## PdCuIn4 (space group I422, no. 97), substitutional gold impurity at the palladium site, x_Au = 12.5%
r²SCAN results
a-axis lattice constant: 6.672 Å
unit-cell edge length c: 5.393 Å
doped-site bond distance d_avg, averaged over the 10 nearest neighbours: 2.863 Å
volume change per atom: 0.565 %

## GaAlPSb (space group P-4m2, no. 115)
r²SCAN results
a-axis lattice constant: 4.104 Å
unit-cell edge length c: 11.63 Å

## Sc5SbTe4 (space group I4/m, no. 87)
r²SCAN results
a-axis lattice constant: 9.318 Å
unit-cell edge length c: 5.879 Å

## Ga2Al6N7P (space group P3m1), Hg substituting for Al (site 6 of 6), 1 in 18
r²SCAN results
a-axis lattice constant: 3.209 Å
unit-cell edge length c: 20.99 Å
doped-site bond distance d_avg, averaged over the 4 nearest neighbours: 2.269 Å
volume change per atom: 1.293 %

## Ba4PbAt4, (001)-oriented film, ≈11-Å-thick layer, indices in the ordered crystal's lattice basis
GGA-PBEsol results
a-axis lattice constant: 5.090 Å
lattice constant b: 16.78 Å
mean NN distance: 3.442 Å
separation of the outermost nuclei along the surface normal: 8.711 Å

## Mg6Si2N (space group Fm-3m, no. 225), substitutional cobalt impurity at the magnesium site, 1 out of 48
r²SCAN results
a-axis lattice constant: 8.453 Å
d_avg (doped site to nearest atom): 2.107 Å
volume change per atom: -0.303 %

## YInAl2N4 (space group I-4, no. 82)
r²SCAN results
a-axis lattice constant: 4.845 Å
unit-cell edge length c: 9.018 Å

## InAlPSb (space group R3m), Mg substituting for In (next to 4 Sb), 1 in 8
r²SCAN results
a-axis lattice constant: 4.190 Å
unit-cell edge length c: 42.63 Å
doped-site bond distance d_avg, averaged over the 4 nearest neighbours: 2.695 Å
volume change per atom: -1.224 %

## La4AuBr5 (space group C2/m), I substituting for Br (site 2 of 3), 1 in 15
r²SCAN results
a-axis lattice constant: 19.14 Å
lattice constant b: 4.266 Å
unit-cell edge length c: 8.945 Å
doped-site bond distance d_avg, averaged over the 3 nearest neighbours: 3.282 Å
volume change per atom: 1.052 %

## Si6GeSn5 (space group Cm), Bi substituting for Sn (site 3 of 5), 1 in 15
r²SCAN results
a-axis lattice constant: 11.62 Å
lattice constant b: 4.194 Å
unit-cell edge length c: 13.89 Å
doped-site bond distance d_avg, averaged over the 4 nearest neighbours: 2.781 Å
volume change per atom: 0.875 %

## Mg2CoSn (space group P63/mmc), In substituting for Sn, 1 in 8
r²SCAN results
a-axis lattice constant: 4.407 Å
unit-cell edge length c: 8.607 Å
doped-site bond distance d_avg, averaged over the 3 nearest neighbours: 2.586 Å
volume change per atom: 0.188 %

## Mg11YCu (space group C2/m, no. 12), substitutional lithium impurity at the magnesium site (next to 1 Cu, 9 Mg and 2 Y), x_Li = 4.55%
r²SCAN results
a-axis lattice constant: 5.662 Å
lattice constant b: 14.28 Å
unit-cell edge length c: 7.558 Å
doped-site bond distance d_avg, averaged over the 12 nearest neighbours: 3.106 Å
volume change per atom: -0.735 %

## Ti2Se (space group C2/m, no. 12)
r²SCAN results
a-axis lattice constant: 13.86 Å
lattice constant b: 3.449 Å
unit-cell edge length c: 9.117 Å
D_calc: 5.326 g/cm³
mean NN distance: 2.609 Å
β (conventional cell): 90.98 °

## Cd2Hg3S3Se2 (space group Imm2, no. 44)
HSE results
a-axis lattice constant: 4.256 Å
lattice constant b: 4.255 Å
unit-cell edge length c: 29.97 Å
D_calc: 6.613 g/cm³
mean NN distance: 2.583 Å
closest atom–atom distance: 2.559 Å

## scheelite-type LuVO4, substitutional potassium impurity at the lutetium site, 1 out of 8
r²SCAN results
a-axis lattice constant: 5.002 Å
unit-cell edge length c: 11.14 Å
doped-site bond distance d_avg, averaged over the 8 nearest neighbours: 2.555 Å
volume change per atom: 2.720 %

## HfTiGe2O8 (space group P2, no. 3)
r²SCAN results
a-axis lattice constant: 4.555 Å
lattice constant b: 5.451 Å
unit-cell edge length c: 4.906 Å

## FeCo3Ni (space group R3m, no. 160), substitutional manganese impurity at the iron site, 1 out of 7
GGA-PBEsol results
remark: doubtful
a-axis lattice constant: 2.455 Å
unit-cell edge length c: 30.17 Å
doped-site bond distance d_avg, averaged over the 12 nearest neighbours: 2.461 Å
volume change per atom: -0.425 %

## Co3PdNi6 (space group P21/m, no. 11), substitutional iron impurity at the palladium site, 1 out of 4
GGA-PBEsol results
a-axis lattice constant: 7.831 Å
lattice constant b: 3.488 Å
unit-cell edge length c: 7.890 Å
doped-site bond distance d_avg, averaged over the 12 nearest neighbours: 2.508 Å
volume change per atom: -0.834 %

## ScB2C (space group Pmma, no. 51), substitutional phosphorus impurity at the carbon site, 1 out of 8
r²SCAN results
a-axis lattice constant: 5.758 Å
lattice constant b: 3.363 Å
unit-cell edge length c: 4.197 Å
doped-site bond distance d_avg, averaged over the 2 nearest neighbours: 1.873 Å
volume change per atom: 4.335 %

## SrCaMgPAs (space group Cmc21, no. 36), substitutional silicon impurity at the phosphorus site, 1 out of 6
HSE results
a-axis lattice constant: 4.346 Å
lattice constant b: 16.75 Å
unit-cell edge length c: 7.200 Å
doped-site bond distance d_avg, averaged over the 6 nearest neighbours: 2.954 Å
volume change per atom: 0.746 %

## SrAgSi (space group I-4m2, no. 119)
r²SCAN results
a-axis lattice constant: 4.452 Å
unit-cell edge length c: 15.21 Å

## TlHfSe2Cl (space group P21/m, no. 11)
HSE results
a-axis lattice constant: 8.817 Å
lattice constant b: 3.848 Å
unit-cell edge length c: 9.055 Å
D_calc: 6.445 g/cm³
mean NN distance: 2.688 Å
β (conventional cell): 104.8 °

## ordered Ba0.5Ca0.5Te2 (space group P4/nbm, no. 125), substitutional scandium impurity at the calcium site, 1 out of 8
r²SCAN results
a-axis lattice constant: 7.024 Å
unit-cell edge length c: 8.511 Å
doped-site bond distance d_avg, averaged over the 8 nearest neighbours: 3.146 Å
volume change per atom: -1.096 %

## Au3CuSn4 (space group P-3m1, no. 164), substitutional indium impurity at the tin site (site 1 of 4), 1 out of 24
r²SCAN results
a-axis lattice constant: 4.302 Å
unit-cell edge length c: 21.74 Å
doped-site bond distance d_avg, averaged over the 6 nearest neighbours: 2.811 Å
volume change per atom: -0.193 %